We ran r²SCAN on HSE06 geometries on a Ga_In center in cubic indium(III) oxide (charge +1, spin 1/2, on the In site with 6 O at a mean 2.18 Å, about C1 symmetry, nucleus: In with 5 O at 2.09 to 2.19 Å, 2.54 Å from the atom with the most spin) (remark: the isotropic part lacks core polarization) and found that its indium-115 isotropic HFC constant is -200 MHz and its ¹¹⁵In anisotropic HF coupling A_aniso (A∥ = A_iso + 2A_aniso) is -1.71 MHz.
We ran PBEsol on HSE06 geometries on Cr on Ga's site in InGaZnO4 (space group P2/m) (Ga and Zn ordered in rows, charge +1, spin 1, about Cs symmetry, nucleus: In with 6 O at 2.14 to 2.23 Å, 3.61 Å from the atom with the most spin, mean of 2 alike) (remark: the isotropic part lacks core polarization) and found that its indium-115 isotropic HFC constant is 38.8 MHz and its ¹¹⁵In anisotropic HF coupling A_aniso (A∥ = A_iso + 2A_aniso) is 1.60 MHz.